RPA, on RPBE's structures predicts that the (111) facet of cubic SmRh3B (Pm-3m) has a RPA adsorption energy of CO of -2.09 eV.

RPA, on RPBE's structures predicts that the (100) facet of rock salt ThC (Fm-3m) has a RPA adsorption energy of CO of -1.23 eV.

RPA, on RPBE's structures gives the (111) facet of cubic RuBe4Zn (F-43m) (sites: 1) a RPA adsorption energy of CO of -1.64 eV.

RPA, on RPBE's structures predicts that the (02-21) facet of rhombohedral Zr2NiAl3 (R-3m) has a RPA adsorption energy of CO of -1.61 eV.

RPA, on RPBE's structures predicts that the (001) facet of tetragonal Mg2Zr2Ag (I4/mmm) has a RPA adsorption energy of CO of -1.19 eV.

RPA, on RPBE's structures predicts that the (001) facet of orthorhombic Pd2PbBi (Cmc21) has a RPA adsorption energy of CO of -0.52 eV.

RPA, on RPBE's structures predicts that the (001) surface of Sc5HfN5 (C2/m) has a RPA adsorption energy of CO of -3.38 eV.

RPA, on RPBE's structures gives the (110) surface of CsCl-type MgRh (Pm-3m) a RPA adsorption energy of CO of -1.72 eV.